Calculated properties

compound	system	method	remark	shift of the vacuum level by the adsorbate (relative to the adsorbate-free surface) [eV]
hydroxylated alpha-phase Al2O3 (0001) with 15.3 × 10¹⁴ bridging OH groups per cm²	adsorbed product of the step O-H* + O-Hf(OH)3* → (O)2Hf(OH)2* + H2O (earlier: HfCl4 binds at O-H and loses Cl as HCl, then H2O replaces the grafted group's Cl with OH, releasing HCl (three times)), adsorbate coverage of 0.73 per nm²	r²SCAN on r²SCAN+rVV10 geometries	the product may have lower forms	0.09
Cl/Si0.5Ge0.5(100)-(2×1) with two Cl per dimer, one on each atom	reacted ZnEt2 (split into C2H5ClZn (with Cl from the slab, on Cl) and C2H5 (on Ge)), adsorbate coverage of 0.82 per nm²	r²SCAN on r²SCAN+rVV10 geometries	one random arrangement of the alloy; other products may be lower	-0.65
SnO2(110) (rutile), hydroxylated, with 4.7 terminal OH/nm² and 4.7 bridging OH/nm²	adsorbed product of the step O-InMe2* + H2O → O-InMe(OH)* + CH4 (earlier: InMe3 binds at O-H and loses Me as CH4), adsorbate coverage of 0.78 per nm²	r²SCAN on r²SCAN+rVV10 geometries	the product may have lower forms	-0.66
fluorinated wurtzite ZnO(10-10), with 11.9 F per nm²	reacted AlMe2Cl (split into C2H6Al (on F, O and Zn) and Cl (on Zn)), coverage 0.75 per nm²	r²SCAN on r²SCAN+rVV10 geometries	the surface is metastable, as it has a lower form; other products may be lower	-0.14
aminated monoclinic HfO2(001), with 3.8 bridging NH2 and 3.8 bridging OH per nm²	reacted hexafluoroacetylacetone (enol) (split into C5HF6O2 (on Hf) and H (on O)), coverage 0.95 per nm²	r²SCAN on r²SCAN+rVV10 geometries	the surface is metastable, as it has a lower form; other products may be lower	0.78
hydroxylated m-ZrO2(-111) slab with 4.5 bridge-bonded OH per nm² of surface	intact adsorbed CoCp(CO)2, adsorbate coverage of 0.75 per nm²	r²SCAN on r²SCAN+rVV10 geometries	-	-0.68
(OH + H)/Ge(100)-(2×1) (one pair per dimer, all OH on one side of the row)	adsorbed product of the step O-H* + ZnEt2 → O-ZnEt* + C2H6, adsorbate coverage of 0.78 per nm²	r²SCAN on r²SCAN+rVV10 geometries	the product may have lower forms	-0.07